monoclinic scandium oxide fluoride by r²SCAN → optical permittivity ε$_{opt}$ 3.51, lattice contribution to the static dielectric constant 8.75, index of refraction 1.87, birefringence Δn 0.181, normal-incidence reflectance below the band gap 0.092, electronic contribution to the polarizability 3.73 Å³ per formula unit
lithium trihydrogen selenite in Pc, no. 7 by r²SCAN → optical permittivity ε$_{opt}$ 2.97, lattice contribution to the static dielectric constant 4.13, index of refraction 1.72, birefringence Δn 0.055, normal-incidence reflectance below the band gap 0.071, electronic contribution to the polarizability 12.3 Å³ per formula unit
Ba$_2$YWO$_6$ in C2/m, no. 12 by HSE → optical permittivity ε$_{opt}$ 4.53, index of refraction 2.13, birefringence Δn 0.088, normal-incidence reflectance below the band gap 0.130, electronic contribution to the polarizability 19.3 Å³ per formula unit
BaLaInS$_4$ in P2$_1$/m, no. 11 by r²SCAN and r²SCAN+rVV10 (remark: has imaginary modes) → optical permittivity ε$_{opt}$ 5.31, index of refraction 2.31, birefringence Δn 0.097, normal-incidence reflectance below the band gap 0.156, electronic contribution to the polarizability 27.0 Å³ per formula unit, highest LO frequency of the IR-active modes 381 cm^-1